First-principles data

DyPtIn (P-62m) by DFT (r2SCAN) → spread of the superconducting gap over the Fermi surface in r2SCAN 40 %, coherence length without defects in r2SCAN 83 nm, London penetration depth without defects in r2SCAN 66 nm, product of λ and the phonons' mean square energy in r2SCAN 101 meV², logarithmic mean energy of the phonons that couple in r2SCAN 10.0 meV
FeNi4 (I4/m) by DFT (r2SCAN) → shear modulus 94 GPa, Young's modulus 246 GPa